Simulation summary

- Ba2RuAlO6 (R-3m), neutral Al vacancy (site 2 of 2), 40-atom cell: DFT-PBEsol (remark: not the ground state; doubtful: the moment doesn't fit the electron count, so bands are partly filled on this k-mesh) calculated E$_{gap}$ (HOMO-LUMO) 0.000 eV